DFT results

Calculations on Y3GaN (space group Pm-3m) with PBEsol yield an unscreened plasma energy averaged over polarisation directions of 3.272 eV, a directionally averaged resistivity–mean free path product of 22.17 10⁻¹⁶ Ω m², a Poisson's ratio ν_H in the Hill approximation of 0.204, a longitudinal wave speed c_L in a polycrystal of 5.829 km/s, a transverse sound velocity v_t of the polycrystalline aggregate of 3.554 km/s and a θ_D^el of 425.9 K. Calculations on BaRh3Al2 (space group P6/mmm, No. 191) (same cell size and shape as BaRh3Sn2) with PBEsol yield an unscreened plasma energy averaged over polarisation directions of 4.588 eV, a Drude plasma frequency for light polarized in the basal plane of 3.190 eV, a bare c-axis plasma frequency ω_p,c of 6.541 eV, a directionally averaged resistivity–mean free path product of 14.36 10⁻¹⁶ Ω m², a basal-plane resistivity scaling figure of merit (ρ_0λ) of 24.31 10⁻¹⁶ Ω m² and a c-axis resistivity scaling figure of merit (ρ_0λ) of 7.894 10⁻¹⁶ Ω m². With PBEsol, we obtain for RhSbO4 (space group Cmmm, No. 65) (remark: doubtful) an unscreened plasma energy averaged over polarisation directions of 1.942 eV. With r2SCAN, we obtain for TiWP2 (space group P-3m1, No. 164) (remark: doubtful) an unscreened plasma energy averaged over polarisation directions of 3.364 eV, a Drude plasma frequency for light polarized in the basal plane of 3.559 eV and a bare c-axis plasma frequency ω_p,c of 2.934 eV. Calculations on SrAu4Ag (space group F-43m, No. 216) with r2SCAN yield an unscreened plasma energy averaged over polarisation directions of 4.667 eV and a directionally averaged resistivity–mean free path product of 19.00 10⁻¹⁶ Ω m². Calculations on Ba3GaO (space group Pm-3m, No. 221) with PBEsol yield an unscreened plasma energy averaged over polarisation directions of 3.433 eV, a directionally averaged resistivity–mean free path product of 15.35 10⁻¹⁶ Ω m², a Poisson's ratio ν_H in the Hill approximation of 0.293, a longitudinal wave speed c_L in a polycrystal of 3.347 km/s, a transverse sound velocity v_t of the polycrystalline aggregate of 1.811 km/s and a θ_D^el of 192.4 K. Calculations on HfPtSi (space group P63mc) with PBEsol (remark: doubtful) yield an unscreened plasma energy averaged over polarisation directions of 2.463 eV, a bare c-axis plasma frequency ω_p,c of 1.911 eV and a c-axis resistivity scaling figure of merit (ρ_0λ) of 44.55 10⁻¹⁶ Ω m². With PBEsol, we obtain for PdGa5 (space group P-62m, No. 189) an unscreened plasma energy averaged over polarisation directions of 7.345 eV, a Drude plasma frequency for light polarized in the basal plane of 7.779 eV, a bare c-axis plasma frequency ω_p,c of 6.388 eV, a directionally averaged resistivity–mean free path product of 9.698 10⁻¹⁶ Ω m², a basal-plane resistivity scaling figure of merit (ρ_0λ) of 8.981 10⁻¹⁶ Ω m² and a c-axis resistivity scaling figure of merit (ρ_0λ) of 11.54 10⁻¹⁶ Ω m².